crystal & space group & case & method & remark & result \\
\hline
monoclinic LiBeN & #14 & Cu-for-Be substitution, in the growth regime where the defect forms most readily & r2SCAN with HSE06 band edges & - & formation energy with Fermi level at valence band top (charge +1) 1.59 eV; formation energy with Fermi level at valence band top (charge 0) 2.40 eV; formation energy with Fermi level at valence band top (charge -1) 4.54 eV \\
monoclinic TlCdBr2F & #11 & - & r2SCAN+rVV10 & - & exfoliation energy 12.6 meV/Å²; exfoliation energy 50 meV/atom; exfoliation energy without relaxing the layer 15.7 meV/Å²; layer ionisation energy 6.90 eV \\
triclinic C14H20CuN4O12Zn & #2 & (100) facet, O termination above H and HO & r2SCAN+rVV10 & - & surface energy 0.28 J/m2 \\
Ba2Si3O8 & P21/c & K on Ba's site, site 4e at 0.08 0.23 0.11 & r2SCAN with HSE06 band edges & further charges may be stable & zero phonon line (electron capture at charge 0) 4.49 eV; relaxation energy (electron capture at charge 0) 1.36 eV; mean phonon energy (electron capture at charge 0) 66 meV; lower bound on the Huang Rhys factor (electron capture at charge 0) 20.6; classical barrier to nonradiative capture (electron capture at charge 0) 1.80 eV; emission peak if radiative (electron capture at charge 0) 3.13 eV \\
orthorhombic Mg2InPN4 & #31 & small hole polaron & r2SCAN & - & trapping energy 0.11 eV; level above valence band 0.57 eV; distortion energy 0.46 eV \\
orthorhombic Y2(CO3)2(C2O4)·2H2O & #63 & (010) facet, a half layer of O termination above C & r2SCAN+rVV10 & - & outer atoms move out from slab middle (O) -0.41 Å \\
monoclinic ZrO2 & P21/c & Al on Zr's site next to Ta on Zr's site & PBE0 & at or just beyond a band edge in HSE06 & transition level above valence band (-1/-2) 5.67 eV; transition level below conduction band (-1/-2) 0.30 eV \\
Sr2Cu(BO3)2 & P21/c & (21-1) surface, ending in O (out of BO2) over O (out of BO), B (out of BO), BO (out of BO2) and Sr2O2, from the bulk band edges & r2SCAN & - & ionization energy 4.61 eV \\
orthorhombic SrV3O9 & #20 & (010) facet, 2 O termination above 2 V & r2SCAN & - & outer atoms move out from slab middle (O) -0.05 Å \\
double perovskite Sr2InTaO6 & - & Sn-for-In substitution, in the growth regime where the defect forms most readily & r2SCAN with HSE06 band edges & further charges may be stable & formation energy with Fermi level in mid gap -0.55 eV \\
CsNdP4O12 & P21 & (001) surface, ending in O over P and O & r2SCAN & 4f levels left out & filled surface states above valence top 0.47 eV; tensile surface stress averaged over directions 0.2 N/m \\
triclinic C18H12Lu2O14 & #2 & S-for-O substitution, 2i site at (0.25, 0.99, 0.61), in equilibrium with the host's decomposition products & r2SCAN+rVV10 with HSE06 band edges & - & formation energy with Fermi level in mid gap 0.99 eV \\
monoclinic SrGa2As2 & #10 & Te-for-As substitution, Wyckoff position 2n (0.26, 0.5, 0.53), chemical-potential limit that minimizes the defect formation energy & r2SCAN with HSE06 band edges & - & formation energy with Fermi level in mid gap 1.53 eV \\
PrIrP & I41md & (001) surface, ending in half a plane of Pr over Ir & r2SCAN & - & work function 2.30 eV \\
monoclinic C12H6KN4O2S & #11 & (001) facet, H termination above H and C, from the bulk band edges & HSE06 & - & electron affinity 3.15 eV \\
kyanite-type Al2GeO5 & P-1 & Co on Al's site, site 2i at 0.04 0.32 0.3 & HSE06 & - & transition level above valence band (+1/0) 0.82 eV; transition level below conduction band (+1/0) 5.22 eV; transition level above valence band (0/-1) 3.20 eV; transition level below conduction band (0/-1) 2.84 eV \\